1. ZrGeO4 (I41/a), (001) surface, 10.5 Å film: DFT (PBE) electron affinity 3.6 eV